DFT results

WSi₂ (space group I4/mmm), C11b structure, under a constant hydrostatic pressure of 4 GPa, in tension along [001], other stresses relaxed, stress and strain counted from the hydrostatic state by r²SCAN (remark: not checked against measurements; in r2SCAN an instability sets in before the peak) -> ideal tensile strength (first peak of the true stress) 42.7 GPa, engineering tensile strain at the peak stress 17.5 %